{"formula": "H_i near the a-SiO2/1L-MoS2 interface", "case": "0.4 Å into the monolayer MoS2 from interface 2, bonded to 1 O at charge +1, bonded to 1 S at charge -1, Fermi level at the VBM of monolayer MoS2, against H2 molecules", "xc": "HISS", "remark": "one site in one model; not checked against measurements", "ΔEf, charge state 0 [eV]": 1.42}
{"formula": "AlOF (amorphous)", "case": "ligand transfer F* + SiHCl(CH3)2 → H* + SiFCl(CH3)2, which hands H to a top Al atom (originally bonded to 4 F and 2 O), 1.39 nm² surface cell", "xc": "r2SCAN+rVV10", "remark": "this method missed its lab check on barriers; a lower path may exist; one site of one small amorphous model; the barrier may be largely the molecule's release from another site; the starting site has a lower form", "activation energy Ea, referenced to the adsorbed state [eV]": 1.80, "energy of the transition state relative to the isolated reactants [eV]": 0.91, "energy barrier of the back reaction from the adsorbed products [eV]": 0.29}